crystal	symmetry	theory	volume per atom [Å³ per atom]
Mo2Pt2SeTe7	Pm	rVV10	26.8